DFT results

## AlIn4P2Sb3 (C2)
DFT-PBEsol results
average distance from the Al site to its 6 nearest neighbors: 2.879 Å

## Al4TeSe5 (C2)
DFT-PBEsol results
average distance from the Al site to its 6 nearest neighbors: 2.598 Å

## Al5Te6 (C2/m)
DFT-PBEsol results
average distance from the Al site to its 6 nearest neighbors: 2.848 Å

## AlIrCa2O6 (C2/m)
DFT (r2SCAN) results
average distance from the Al site to its 6 nearest neighbors: 1.889 Å

## Al2Ga2Se3Te3 (P2/m)
r2SCAN+D3(BJ) results
average distance from the Al site to its 6 nearest neighbors: 2.711 Å

## PdAlF6 (C2/m)
r2SCAN+rVV10 results
average distance from the Al site to its 6 nearest neighbors: 1.818 Å

## AlNbCN (C2/m)
DFT (r2SCAN) results
average distance from the Al site to its 6 nearest neighbors: 2.144 Å